| formula | system | theory | remark | quadrupole interaction constant C_Q of the ⁷¹Ga nucleus [MHz] | quadrupole asymmetry parameter η |
|---|---|---|---|---|---|
| amorphous form of InGaZnO4 | Ga atom (bonded to 5 O; 3.91 Å from the defect) at an O vacancy (charge 0; the missing O was bonded to 2 In, 1 Ga and 1 Zn; nearest metals In at 2.0 Å, In at 2.1 Å, Ga at 2.4 Å, Zn at 2.4 Å and In at 3.2 Å) | DFT (r2SCAN) | such values missed their lab check; a learned potential made the glass | 10.4 | 0.43 |